Simulation summary

[r2SCAN] NiAs-type magnesium telluride (space group No. 194), -3% biaxial strain parallel to (11-20): strain energy = 14.68 meV/atom, average in-plane stress (tensile positive) = -3.044 GPa